Crystal, Symmetry, System, Theory, Result
Hf2ZrSe4Te2, "P3m1, trigonal", 3 GPa, mBEEF, "near-Fermi-level density of states (DOS, window half-width ≈ 0.2 eV) 0.185 states/eV per atom"
tetragonal yttrium dicarbide, -, +1% biaxial strain parallel to (001), HISS, "near-Fermi-level density of states (DOS, window half-width ≈ 0.2 eV) 0.218 states/eV per atom; mean Fermi velocity ⟨vF⟩ 10.76 10⁵ m/s; strain energy Es 2.177 meV atom⁻¹; half-trace of the in-plane stress tensor (compression negative) 2.559 GPa"
ZrV3N4, "I4/mmm, tetragonal", -, r2SCAN, "near-Fermi-level density of states (DOS, window half-width ≈ 0.2 eV) 0.838 states/eV per atom"
NbVB2, "Amm2, orthorhombic", -, r2SCAN, "near-Fermi-level density of states (DOS, window half-width ≈ 0.2 eV) 0.278 states/eV per atom; mean Fermi velocity ⟨vF⟩ 4.433 10⁵ m/s; orientationally averaged unscreened plasma frequency 4.174 eV; directionally averaged resistivity–mean free path product 14.42 10⁻¹⁶ Ω m²"
Hf5ZrO3, "P31m, trigonal", -, optB88-vdW+SOC, "near-Fermi-level density of states (DOS, window half-width ≈ 0.2 eV) 0.256 states/eV per atom"
TaRh2Ga, "P4/mmm, tetragonal", fixed VRh2Ga cell, HSE06, "near-Fermi-level density of states (DOS, window half-width ≈ 0.2 eV) 0.337 states/eV per atom; mean Fermi velocity ⟨vF⟩ 8.270 10⁵ m/s"
GaIn3As4, P2/m, -, r2SCAN-L, "near-Fermi-level density of states (DOS, window half-width ≈ 0.2 eV) 0.392 states/eV per atom"
barium digermanide, "P-3m1, trigonal", -, GAM, "near-Fermi-level density of states (DOS, window half-width ≈ 0.2 eV) 0.141 states/eV per atom"
Ni2Co3Pd, "P-6m2, hexagonal", -0.5% biaxial strain parallel to (11-20), vdW-DF-C09, "near-Fermi-level density of states (DOS, window half-width ≈ 0.2 eV) 1.075 states/eV per atom; spin polarization near the Fermi level -70.15 %; max. atomic spin moment ms 1.749 Bohr magnetons"
SrIr2As2, "I4/mmm, tetragonal", -, LDA, "near-Fermi-level density of states (DOS, window half-width ≈ 0.2 eV) 0.432 states/eV per atom"
NbPt, "Amm2, orthorhombic", -, PBEsol+SOC, "near-Fermi-level density of states (DOS, window half-width ≈ 0.2 eV) 0.980 states/eV per atom"
Hf3NbNi2, "Fmm2, orthorhombic", -, LDA, "near-Fermi-level density of states (DOS, window half-width ≈ 0.2 eV) 0.876 states/eV per atom"